Calculated properties

| compound | system | functional | remark | result |
|---|---|---|---|---|
| reaction Rh(MeCp)(chd)(g) + 9/4 (CH3)3CNH2(g) → Rh(s) + 75/8 C2H4(g) + 9/4 HCN(g) | chd: 1,3-cyclohexadiene | RPBE//rev-vdW-DF2 | this method missed its lab check, putting depositions too far uphill | reaction energy from total electronic energies 7.87 eV; thermodynamic driving force as ΔG of reaction at 200 °C, each gas at 1 bar 0.29 eV; thermodynamic driving force as ΔG of reaction at 300 °C, each gas at 1 bar -1.11 eV; thermodynamic driving force as ΔG of reaction at 400 °C, each gas at 1 bar -2.49 eV |
| am-Ga2O3 | O atom (bonded to 4 Ga; to 3 Ga without the defect; 2.28 Å from the defect) at an O vacancy holding two H (charge +2; as one H on metal and a hydroxyl; the missing O was bonded to 3 Ga; nearest metals Ga at 1.8 Å, Ga at 1.9 Å, Ga at 2.2 Å, Ga at 2.8 Å and Ga at 2.9 Å) | DFT-r2SCAN | such values missed their lab check; a learned potential made the glass | ¹⁷O QCC (C_Q) -3.84 MHz; asymmetry parameter η of the electric field gradient tensor 0.81 |
| clean Cu(111) | reaction Ru(dmbd)(CO)3 → Ru(dmbd)(CO)2* + CO* (Ru(dmbd)(CO)3 = tricarbonyl(2,3-dimethylbutadiene)ruthenium) at a full inhibitor layer of butanethiol (bound by BuSH → C4H9S* + ½ H2; 6.1 per nm²), less one molecule per cell,, 1.48 nm² cell, gas at 10 Pa | transition-state theory on optB88-vdW//r2SCAN+rVV10 | not checked against measurements; a higher saddle may lie on the way; from a constrained structure, not a true saddle; the inhibitors move aside, over an unknown barrier; the top may be a constrained point on the way into the layer; with estimated vibrations | Arrhenius activation energy for reaction from the adsorbed state (250 °C) 2.82 eV; log10 of the first-order rate constant for reaction of the adsorbed species, in s⁻¹, at 250 °C -16.1; log10 of the reverse rate constant in s⁻¹ at 250 °C 1.5; log10 of the one-way (forward) rate per site in s⁻¹ at 250 °C, with no reverse reaction -23.7 |
| CHNC(CH3)NC(a) → CNC(CH3)NC(a) + H(a) on the Ru(0001) facet | - | r2SCAN+rVV10//rev-vdW-DF2 | the same calculation in rev-vdW-DF2 missed its lab check | activation barrier relative to the adsorbed reactant 0.17 eV |
| the aqueous cleavage of the Si-O bond of Si(OSiH3)2(OH)-OSiH3 (a cluster model of SiO2) by NH3 | 3 further explicit waters, etchant at 1 mol/L, associative path | r2SCAN-D4/SMD//B3LYP-D4 | this method missed its lab check; the change with temperature is unreliable | log10 of the Eyring rate constant per bond (s⁻¹) at 80 °C and 1 M etchant -4.2 |
| ZrO2, tetragonal, S.G. P42/nmc, cation sites 6.25% Sr and 6.25% Mo | stress-free, one quasi-random Zr28Sr2Mo2O64 cell | DFT-HSE06 | not checked against measurements | calculated energy gap (counting any defect levels) 3.83 eV |
| Pca2₁ Hf0.5Zr0.5O2 with 6.25% Ba on cation sites, compensated by vacancies on 3.12% of O sites | (111) film at +2% biaxial strain, one quasi-random Hf15Zr15Ba2O62 cell, single domain, axis 1 the long one and 3 along the polarization as counted from fluorite | r2SCAN+rVV10 | not checked against measurements; the polar phase is strongly distorted; functionals disagree widely | e33 piezoelectric coefficient -1.47 C m⁻² |
| electron-induced loss of a singly charged hydrogen cation from gas-phase SeH(NCO) leaving neutral Se(NCO) and 2 free electrons | - | r2SCAN-D4//ωB97X-D3(BJ) | not checked against measurements | reaction threshold energy from thermochemistry at 0 K 16.53 eV |